Simulation summary

PBE+D3 predicts that 4H-SiC [P63mc] (started as P63mc) (remark: doubtful: it includes the strain energy of another functional's geometry) has an energy relative to the R3m phase of -0.66 meV/atom.
AM05+SOC gives tetragonal BaO3Ti (remark: doubtful: it includes the strain energy of another functional's geometry) an energy relative to the R3m phase of 2.03 meV/atom.
PBEsol+U predicts that 2H-SZn (B4-type starting model) (remark: doubtful: it includes the strain energy of another functional's geometry) has an energy relative to the R3m phase of 1.44 meV/atom.